First-principles data

| Compound | Space group | Case | Method | Remark | Result |
|---|---|---|---|---|---|
| hydroxylated α-Al₂O₃(0001) surface with 15.3 bridging OH groups per nm² | - | F atom (bonded to Zr; accepting an H bond from O; one of 3 alike) of intact adsorbed ZrF4, θ = 0.73 nm⁻² | PBEsol ΔSCF on r2SCAN+rVV10 geometries | not checked against measurements | core-level F 1s binding-energy shift (relative to F bonded to Zr in gaseous ZrF4) -4.09 eV |
| W(110) (clean surface) | - | F atom (in C4F3; bonded to C; one of 3 alike) of reacted hexafluorobutadiene (split into 3 × F (on W) and C4F3 (on W)), θ = 0.88 nm⁻² | r2SCAN ΔSCF on r2SCAN+rVV10 geometries | not checked against measurements; other products may be lower | core-level F 1s binding-energy shift (relative to F bonded to C in gaseous C4F6, 1.31 Å from its heavy neighbour, after adding the adsorbate-free surface's work function) -4.29 eV; initial-state part of the F 1s shift (relative to F bonded to C in gaseous C4F6, 1.31 Å from its heavy neighbour, after adding the adsorbate-free surface's work function) -1.24 eV; final-state (screening) part of the F 1s shift (relative to F bonded to C in gaseous C4F6, 1.31 Å from its heavy neighbour, after adding the adsorbate-free surface's work function) -3.05 eV |
| InP(110) (clean surface) | - | F atom (bonded to P of the surface) of reacted XeF2 (split into Xe (with no bond to the surface), F (on P) and F (on In)), θ = 0.68 nm⁻² | HSE06 ΔSCF on r2SCAN+rVV10 geometries | not checked against measurements; other products may be lower | core-level F 1s binding-energy shift (relative to F bonded to Xe in gaseous XeF2) -0.54 eV |
| monoclinic HfO2 | P21/c | F on O's site next to Si on Hf's site, charge -1, on the O site with 4 Hf at 2.14 to 2.25 Å, atom: F with 3 Hf at 2.17 to 2.27 Å, 3 O at 2.41 to 2.56 Å and 1 Si at 2.69 Å, part of the defect | r2SCAN ΔSCF | such values missed their lab check, which had only other elements | core-level F 1s binding-energy shift (relative to F on O's site at charge +1) -0.94 eV; initial-state part of the F 1s shift (relative to F on O's site at charge +1) -0.71 eV; final-state (screening) part of the F 1s shift (relative to F on O's site at charge +1) -0.23 eV |